crystal & symmetry & case & theory & result \\
\hline
hexagonal InAlO3 & #194 & - & r2SCANh & average volume per atom 11 Å³/atom \\
trigonal Sc4B2N3 & #164 & - & r2SCAN & bulk elastic modulus 205 GPa \\
Ta6CN2 & P-31m & (2-1-11) surface & PBEsol & work function 4.6 eV \\
cubic Y6In2O & #225 & - & r2SCAN & density 5.67 g/cc; E_hull (compound itself excluded from the hull) 58 meV atom⁻¹; atomisation energy per atom 4.59 eV atom⁻¹; DOS at the Fermi level 0.69 per eV per atom \\
tetragonal NaCa11Sb6 & #129 & - & HSE06 & theoretical band-gap energy 0.0 eV \\
Fe5Pd3 & C2/m & - & r2SCAN & bulk elastic modulus 173 GPa \\
InSbSe & P3m1 & - & r2SCANh & average volume per atom 33 Å³/atom \\
trigonal EuCu18In9Ga7HfO36 & #156 & - & r2SCAN & bulk elastic modulus 142 GPa \\